Simulation summary

Task: estimate the r²SCAN result for KTl2TaO4 in Cm (-0.5% biaxial strain in the (001) plane) (remark: without LO-TO splitting).
Answer: highest Γ-point phonon frequency 849 cm^-1

Q: What does r²SCAN give for NiPdIn4 in #123 (remark: without LO-TO splitting)?
A: The highest Γ-point phonon frequency is 183 cm^-1.

Task: estimate the r²SCAN result for NiZnAs in #216.
Answer: E_form -0.26 eV atom⁻¹

Q: What does SOGGA give for SrCuGe3 in I4mm?
A: The lowest ω_opt(Γ) (< 0 if imaginary) is 97.97 cm^-1.